Calculated properties

compound	case	functional	remark	result
(CH3)2NNH2* dissociation into N(CH3)2* and NH2* on Ru(0001) with 9.8 preadsorbed NH per nm²	A = 1.02 nm²	r²SCAN+rVV10//rev-vdW-DF2	the same calculation in rev-vdW-DF2 missed its lab check on clean surfaces' barriers; the layer rearranges into a higher form than its reference, and a lower one may exist	activation energy from the adsorbed reactant 0.61 eV
surface dissociation step CH$_{3}$CH$_{2}$CH$_{2}$* + * → CH$_{3}$CHCH$_{2}$* + H* on Al/Ru-terminated RuAl(110)	-	optB88-vdW//rev-vdW-DF2	the same calculation in rev-vdW-DF2 missed its lab check	activation energy from the adsorbed reactant 0.11 eV
reaction RhCp(CO)2* → RhCp(CO)* + CO* on Rh(111) precovered with 5.7 CO per nm²	in-plane cell area 1.57 nm²	rev-vdW-DF2	this method missed its lab check on clean surfaces' barriers	activation energy from the adsorbed reactant 0.02 eV; E$_{TS}$ − E(gas-phase reactant) -3.37 eV
reaction Al(Me-amd)(CH3)* → Al(Me-amd)* + CH3* on Al-terminated NiAl(100)	Me-amd: N,N'-dimethylacetamidinate	rev-vdW-DF2	this method missed its lab check; the barrier may be too low, as DFT didn't follow the whole path	activation energy from the adsorbed reactant 1.02 eV
reaction MoO2(acac)2* → MoO2(CH3C(O)CHC(CH2)O)(acac)* + H* on Mo(321) precovered with 16.2 B per nm²	1.67 nm² cell, acac: acetylacetonate	RPBE//rev-vdW-DF2	-	activation energy from the adsorbed reactant 1.04 eV; E$_{TS}$ − E(gas-phase reactant) -0.24 eV
removal of O from IrO(cod)* to leave Ir(cod)* on Ir(100), with O adsorbed on the surface	cod: 1,5-cyclooctadiene	optB88-vdW//rev-vdW-DF2	the same calculation in rev-vdW-DF2 missed its lab check	activation energy from the adsorbed reactant 0.36 eV